In3ZnAu2 (Pn-3m) by MACE-MPA-0 (machine-learned potential) -> longitudinal sound velocity vl (polycrystalline) 2.829 km s⁻¹, polycrystalline transverse sound velocity 1.246 km s⁻¹, Debye temperature (elastic) 146.0 K
NbC (Immm) by HISS -> average DOS within approximately ±0.4 eV of the Fermi level 0.270 states/eV per atom
Zn2BeSSe2 (Imm2) by HSE06 -> formation energy from the elements -0.90 eV/atom
Li3AsSSe3 (Cc) by r2SCAN -> atomic volume 19.3 Å³/atom
CuPtNi3 (R3m), at 2.5 GPa by r2SCAN -> magnetic moment 0.47 Bohr magnetons per atom
Co3U (R-3m), +4.5% biaxial strain in the (0001) plane by CHGNet 0.3.0 (machine-learned potential) -> strain-induced change in total energy 29.74 meV per atom, mean in-plane stress (negative in compression) 7.370 GPa
SrTe3 (P-42_1m) by PBEsol -> bulk modulus K 36 GPa
GaNb4C2P (P-6m2) by LDA+SOC -> average DOS within approximately ±0.2 eV of the Fermi level 0.377 states/eV per atom